Calculated properties

Q: What does r2SCAN+rVV10 give for AgCu2NbSe4 [P-42m, tetragonal]?
A: The VB1–VB2 splitting is 0.00 eV.

Q: What does r2SCAN+rVV10 give for Se [Cc, monoclinic]?
A: The VB1–VB2 splitting is 0.00 eV.

Task: estimate the r2SCAN+rVV10 result for RaPdCl6 [R-3m].
Answer: VB1–VB2 splitting 0.46 eV

Q: What does DFT (r2SCAN) give for K2PbGeO4 [Pmn21, orthorhombic]?
A: The VB1–VB2 splitting is 0.00 eV.

Task: estimate the r2SCAN+rVV10 result for Ca3AsP2 [P-62m].
Answer: VB1–VB2 splitting 0.00 eV

Task: estimate the DFT (r2SCAN) result for ordered Rb0.5K1.5MgGe [Pm, monoclinic].
Answer: VB1–VB2 splitting 0.26 eV

Task: estimate the DFT (r2SCAN) result for Ra2GeF8 [C2/m, monoclinic].
Answer: VB1–VB2 splitting 0.00 eV

Task: estimate the DFT (r2SCAN) result for TlSnHF6 [P1, triclinic].
Answer: VB1–VB2 splitting 1.39 eV